Calculated properties

crystal & space group & system & method & largest spin moment on one atom [μB] \\
\hline
scheelite-type SmAsO$_4$ & - & under uniaxial strain of -3.6% in the [100] direction & HSE03 & 4.884 \\
TlCoSb & Pna2$_1$, No. 33 & - & GGA-PBE & 0.010 \\